Computed values

amorphous HfO2 with 6.7 OH per nm², tricarbonyl(cycloheptatriene)molybdenum adsorbed, 1.19 nm² cell, gas at 10 Pa / transition-state theory on rev-vdW-DF2//r2SCAN+rVV10 (remark: not checked against measurements; one patch of a glass that a learned potential made) / log10 of the equilibrium fractional coverage by the intact molecule, ignoring reactions (250 °C) -5.8